Computed values

Calculations on Gd2UO6 in Immm, #71 with r2SCAN yield an electron density of states mass of 11 m_e, an effective density of conduction states at 300 K of 8.7e+20 per cm³, a distance to the next conduction band of its spin of 0.39 eV, a hole mass of 1.9 m_e, a hole density of states mass of 3.1 m_e and an effective density of valence states at 300 K of 1.4e+20 per cm³.
With r2SCAN, we obtain for tetragonal KN3 an electron density of states mass of 1.3 m_e, an effective density of conduction states at 300 K of 3.6e+19 per cm³, a distance to the next conduction band of 0.12 eV, a hole mass of 1.9 m_e, a hole density of states mass of 2.5 m_e and an effective density of valence states at 300 K of 1e+20 per cm³.
Calculations on Ba2Pd3AuSn4 in P-4m2 with r2SCAN yield an interband ε2 (0.5 eV) of 72, an interband ε2 (0.75 eV) of 39, an interband ε2 (1 eV) of 31, an interband ε2 (1.25 eV) of 24, an interband ε2 (1.5 eV) of 20 and an interband ε2 (2 eV) of 11.
Calculations on MgGa6Sn in Amm2 with r2SCAN yield a density of 6.01 g/cm³.
Calculations on CaGeP in P4/nmm, #129 with r2SCAN yield an absorption of a small sphere in water (400 to 700 nm) of 19 μm²/μm³ and an absorption of a small sphere in water (700 to 1350 nm) of 12 μm²/μm³.
With r2SCAN, we obtain for ThTc4Ge2 in Cmmm, #65 an interband ε2 (0.5 eV) of 37, an interband ε2 (0.75 eV) of 32, an interband ε2 (1 eV) of 18, an interband ε2 (1.25 eV) of 17, an interband ε2 (1.5 eV) of 22 and an interband ε2 (2 eV) of 27.
Calculations on Ag2PbPuCl8 in P-1, #2 with r²SCAN+rVV10 yield an energy above hull of 47 meV/atom, a cohesive energy of 3.41 eV/atom, a density of 4.83 g/cm³ and a formation energy with spin-orbit coupling of -1.421 eV/atom.
With r2SCAN, we obtain for La2Mn3CuGe4 in P-4m2 a field gradient Vzz (La) of 1.12 ×10²¹ V/m², a field gradient's asymmetry (La) of 0.47, a quadrupole coupling size (La) of 5.58 MHz, a highest NQR line (La) of 1.17 MHz, a field gradient Vzz (Cu) of 0.16 ×10²¹ V/m² and a field gradient's asymmetry (Cu) of 0.81.
Calculations on Mg6Ni2Rh in Immm, #71 with r2SCAN yield a plasma frequency of 3.89 eV, a rms Fermi velocity of 4.60 ×10⁵ m/s, a resistivity times mean free path of 16.4 ×10⁻¹⁶ Ω m², a lowest plasma frequency of 3.34 eV, a highest plasma frequency of 4.25 eV and a resistivity times mean free path along best axis of 14.5 ×10⁻¹⁶ Ω m².
Calculations on Y2Ni4Sn3 in Cmce with r2SCAN yield a colour CIELAB (L*) of 74, a colour CIELAB (a*) of 2, a colour CIELAB (b*) of 2 and a colour CIELAB (C*) of 3.
Calculations on SrUVO6 in P312, #149 with HSE06 yield a computed least direct gap of 2.58 eV and a computed band gap with spin-orbit coupling of 2.49 eV.
Calculations on VRh6Pd in P4/mmm with r2SCAN yield a colour CIELAB (L*) of 90, a colour CIELAB (a*) of 0.00, a colour CIELAB (b*) of 1 and a colour CIELAB (C*) of 1.
With r²SCAN+rVV10, we obtain for KZnAuSe2 in Cmme a quadrupole coupling size (Zn) of 5.30 MHz, a highest NQR line (Zn) of 1.52 MHz, a field gradient Vzz (Se) of 11.0 ×10²¹ V/m² and a field gradient's asymmetry (Se) of 0.60.
With r2SCAN, we obtain for SrMg2Ni2 in I4/mmm, #139 an energy of formation of -0.01 eV/atom.
With HSE06, we obtain for calcium sulfite hemihydrate (Ca2(SO3)2·H2O) a computed least direct gap of 6.90 eV and a computed band gap with spin-orbit coupling of 6.76 eV.
Calculations on La4InGa2 in R-3m, #166 with r2SCAN yield a nearest neighbours (La–Ga) of 3.10 Å and a nearest neighbours (La–In) of 3.35 Å.
With r²SCAN shifted to the HSE06 gap, we obtain for Tl3CaCd2F9 in P-3m1, #164 an onset of direct absorption at 1 per μm of 5.50 eV, a computed onset above band gap of 0.04 eV, an onset of direct absorption at 10 per μm of 5.63 eV, a direct absorption at 589 nm of 0.00 per μm and an efficiency of an ideal solar cell 0.5 μm thick by direct absorption of 0.0 %.
With r2SCAN, we obtain for UCuGe in P-6m2, #187 a nearest neighbours (Cu–Ge) of 2.41 Å and a nearest neighbours (U–Ge) of 3.12 Å.
Calculations on HfMnSi in Pnma, #62 with r²SCAN + SOC yield a magnetic anisotropy constant of 1.46 MJ/m³ and a magnetic anisotropy energy of 0.43 meV per magnetic atom.
With r2SCAN, we obtain for anhydrite III (CaSO4) in P6222, #180 an elastic constant (C11) of 110 GPa, an elastic constant (C12) of 38.5 GPa, an elastic constant (C13) of 37.9 GPa, an elastic constant (C33) of 152 GPa and an elastic constant (C44) of 33.9 GPa.
With r2SCAN, we obtain for Y10Ge3Bi3 in P-62m, #189 a states at the Fermi level of 0.66 per eV per atom.
Calculations on K6H2ClF3 in C2/m, #12 with r2SCAN yield a mean electron mass of 0.90 m_e.
With r2SCAN, we obtain for Sr2CaPt4Zn3 in P-4m2, #115 a states at the Fermi level per eV per atom of its element (Sr 4d) of 0.40, a states at the Fermi level per eV per atom of its element (Ca 3d) of 0.34, a states at the Fermi level per eV per atom of its element (Pt 5d) of 0.14 and a states at the Fermi level per eV per atom of its element (Zn 3d) of 0.008.
In the lab, NiS (α) shows a formation enthalpy of -82 kJ/mol, or -0.425 eV/atom. With r2SCAN, we obtain for NiS in P63/m, #176 an energy of formation of -0.43 eV/atom.